Calculated properties

compound; space group; functional; calculated band gap [eV]
Cd2Zn; Fm-3m; DFT-HSE06; 0.0